Computed values

hybrid DFT (HSE06) gives CuGaSTe (space group Cc) a calculated electronic band gap of 1.71 eV.

HSEsol gives a VPtGa(110) slab (space group I4mm) (slab thickness = 7.8 Å) (remark: doubtful: it includes the strain energy of another functional's geometry) a surface energy γ of 2.12 J m-2.

hybrid DFT (HSE06) gives a neutral indium antisite on the bismuth site (In<sub>Bi</sub>) in Ti<sub>5</sub>InBi<sub>2</sub> (space group C2/c) (cell size N<sub>atoms</sub> = 32) a DOS within ~0.4 eV of E<sub>F</sub> of 0.582 states/eV per atom.

rev-vdW-DF2 gives a 2D sheet of N<sub>2</sub>SI<sub>2</sub> (space group P2<sub>1</sub>/c) (1-layer slab) a m<sub>e</sub>* of 1.10 m_e.